Computed values

Crystal & Space group & Functional & Average volume per atom [Å^3/atom] \\
\hline
CdZnSSe & Pmm2 & DFT-PBEsol & 23.8 \\